Simulation summary

Formula	Method	Remark	Result
Pa(110)/PtS2(0001)	r2SCAN+rVV10	this method failed a lab check: work of separation	ideal work of separation (W_sep) 2.01 J/m²
GaS(0001)/PbI2(0001) [4H polytype]	r2SCAN+rVV10	-	ideal work of separation (W_sep) 0.181 J/m²; closest atomic contact across the interface 3.71 angstrom; interface dipole potential step ΔV 0.0242 eV
P-62m Pd2Si(10-10) on F-43m SiC(110)	r2SCAN+rVV10	this method failed a lab check: work of separation	ideal work of separation (W_sep) 2.83 J/m²
AgInSe2(101)/CaPdF6(01-12)	r2SCAN+rVV10	-	ideal work of separation (W_sep) 0.574 J/m²; closest atomic contact across the interface 2.08 angstrom; interface dipole potential step ΔV -0.970 eV
MgSe(100)/ZnO(11-20)	r2SCAN+rVV10	-	ideal work of separation (W_sep) 1.92 J/m²; closest atomic contact across the interface 2.03 angstrom; interface dipole potential step ΔV -0.340 eV
Ag(110)/BeTe(110)	r2SCAN+rVV10	this method failed a lab check: work of separation	ideal work of separation (W_sep) 0.773 J/m²
PtCoO2(01-12)/Nb2AlC(0001), coincidence cell 2	r2SCAN+rVV10	-	ideal work of separation (W_sep) 4.38 J/m²; closest atomic contact across the interface 2.21 angstrom; V_CPD 0.284 eV
Zn2V2O7(110)/MoSe2(0001)	r2SCAN+rVV10	-	ideal work of separation (W_sep) 0.311 J/m²; closest atomic contact across the interface 3.10 angstrom; interface dipole potential step ΔV 0.381 eV